{"formula": "Ti2MoMn3", "case": "(110)-oriented slab, ≈8 Å thick, Mn → Re substitution at the outermost Mn sites", "xc": "r²SCAN", "N(E) within ~0.2 eV of E_F [states/eV per atom]": 0.762}
{"formula": "NbGeAs", "sg": "#129", "case": "(1 0 0) face, 8.9-Å-thick slab", "xc": "PBEsol", "N(E) within ~0.2 eV of E_F [states/eV per atom]": 0.543}